DFT results

Task: estimate the transition-state theory on rev-vdW-DF2//r2SCAN+rVV10 result for HfCl4 adsorbed on a full inhibitor layer of (3-aminopropyl)triethoxysilane (bound by APTES → SiC7H18NO2* + C2H5O*; 1.3 per nm²), less one molecule per cell, on clean W(110) surface (1.48 nm² supercell, gas pressure 10 Pa) (remark: not checked against measurements; with estimated vibrations).
Answer: lg θeq for molecular adsorption at 250 °C, with no reactions considered 0.0